Calculated properties

Compound; Symmetry; Case; Functional; Remark; Lattice thermal conductivity at 300 K (with only the defect's mass change) [W/(m K)]
3C-SiC; F-43m; V on C's site, charge +3, V relaxed off the site, like an interstitial beside a vacancy, no free-carrier scattering, 1e20 defects/cm³; r2SCAN + T-matrix and Boltzmann transport; "this method missed its lab check on dopants that give free carriers; may not be converged in the phonon mesh"; 291